r²SCAN run on GaInB2N3Sb (Cm, monoclinic) finished: d_avg (N site to first-shell neighbours) = 1.666 Å
r²SCAN run on AlB3N3As (Pm) finished: d_avg (N site to first-shell neighbours) = 1.755 Å